With DFT-PBEsol, we obtain for the (10-10) surface of C14 HfAl2 [P63/mmc] (9.0 Å film) a surface energy γ of 1.86 J/m2.

With DFT-PBEsol, we obtain for Ga substituting for Si in tetragonal WSi2 [I4/mmm] (under -0.5% of biaxial strain in the (001) plane, 25% Ga) a length of lattice vector a of 3.188 Å, a lattice constant c of 8.043 Å, an average distance from the dopant site to its 10 nearest neighbors of 2.640 Å and a ΔV/V (per-atom volumes) of 2.653 %.

With DFT-PBEsol, we obtain for the (010) surface of PtCuSn2 [Pnnm] (14.1 Å film) a surface energy γ of 1.06 J/m2.

Calculations on Ge2NbO8Sc [I-4m2, No. 119] with mBJ (remark: doubtful) yield an electron band mass of 3.14 m_0.

With MACE-MPA-0 (machine-learned potential), we obtain for Zr2GeSiO8 [I-4] a mean atomic volume of 10.6 Å³ per atom.

With DFT-PBE, we obtain for YLuV2O8 [I-4] a mass density of 5.742 g/cc, a nearest-neighbor distance averaged over all atoms of 1.841 Å, a length of lattice vector a of 5.045 Å, a lattice constant c of 11.22 Å, an avg. distance from Y to its 8 NNs of 2.377 Å and an avg. distance from Lu to its 8 NNs of 2.356 Å.

Calculations on a neutral Te vacancy in CsRbTeBr6 [F-43m] (36-atom cell) with PBE0@PBE yield a calculated HOMO-LUMO gap of 2.428 eV, a cell spin magnetic moment of 2 μ_B and a maximum local spin moment of 0.508 μ_B.

Calculations on ordered Hf0.5Ti0.5N [P2/m, No. 10] with PET-OMat-S (machine-learned potential) yield a heat of formation of -1.78 eV/atom.

Calculations on Au2Ba(11-20) surface [P6/mmm, No. 191] (9.6 Å film) with DFT (r2SCAN) (remark: doubtful: it includes the strain energy of another functional's geometry) yield a surface energy γ of 0.70 J/m2.

Calculations on a neutral Hf vacancy (next to 6 C) in Hf2CN [R-3m] (32-atom cell, from the pure elements) with PET-OMAD-S (machine-learned potential) yield a formation energy E_f of 7.63 eV.

With DFT-PBE, we obtain for RhRu [P4/mmm, No. 123] an incompressibility of 287 GPa.

Calculations on AlBN2 [P-4m2] with DFT-PBEsol yield a calculated maximum gap around the Fermi energy of 2.938 eV and a calculated HOMO-LUMO gap of 2.938 eV.

With DFT (r2SCAN), we obtain for Cu_Mg in spinel MgO4Rh2 (1 in 8) a substitution energy E_sub of 4.53 eV.

In experiments on the (110) surface of GaAs (F-43m), the electron affinity is 4.07 eV (single crystal, (110) face, photoelectric threshold minus gap). Calculations on zinc-blende gallium arsenide(110) surface [F-43m, No. 216] (16.3 Å film) with optB88-vdW yield an electron affinity (EA) of 4.46 eV.

Calculations on CGeSn2(11-20) surface [R3m, No. 160] (3.9 Å film) with DFT-PBEsol yield a valence band maximum below the vacuum level of 4.60 eV.

With DFT (r2SCAN), we obtain for a (111) slab of Fe (iron) [Fm-3m, No. 225] (21.6 Å film) (remark: doubtful) a mean density of states in a window of roughly ±0.2 eV centred on EF of 1.730 states/eV per atom.

With rev-vdW-DF2, we obtain for a nanosheet of ordered Sn0.5Ge0.5Se2 [P2/m, No. 10] (3 layers) a WF of 5.88 eV.

With DFT (r2SCAN), we obtain for ordered Hf0.5Ti0.5Si2(001) surface [C2/m, No. 12] (12.8 Å film) (remark: doubtful: it includes the strain energy of another functional's geometry) a surface energy γ of 1.52 J/m2.

Calculations on SnGeSi10 [Cm] with DFT (LDA) yield a harmonic average of the effective mass of holes over crystal directions of 0.192 m_0 and a mixing energy relative to GeSi5 and SnSi5 in the Imm2 structure of 4.641 meV per atom.

Calculations on the (11-20) surface of SrGaAl2As [P3m1] (6.4 Å film) with DFT (LDA) yield a calculated band gap of 0.00 eV.

Calculations on AlGa2InO8Zn2 [C2/m, No. 12] with DFT-PBEsol yield an electron band mass of 0.24 m_0.

Calculations on Si_As (site 4 of 4) in AsGa2N [Cm, No. 8] (25% Si) with DFT-PBE yield a mean density of states in a window of roughly ±0.4 eV centred on EF of 0.122 states/eV per atom.

With rVV10, we obtain for a nanosheet of CdGeSe3 [R3m, No. 160] (3 layers) a mean density of states in a window of roughly ±0.2 eV centred on EF of 0.626 states/eV per atom.

With r²SCAN+rVV10, we obtain for L21 AgAuZn2(110) surface (6.6 Å film) a WF of 4.74 eV.